According to B3LYP-D4/C-PCM with no outer waters, aqueous [VO2(C4H4O6)(H2O)]⁻ (distorted trigonal bipyramidal, singlet, ligand bound by 1 alcohol O and 1 carboxyl O, protonated at alcohol O and carboxyl O; ligand, in any protonation state: L-tartrate) has a bond length from V to the ligand's alcohol O of 1.903 Å, a V–O(carboxyl) distance of 1.974 Å, a V–O bond length for the oxo ligand of 1.626 Å and a d(V–OH2) of 2.126 Å.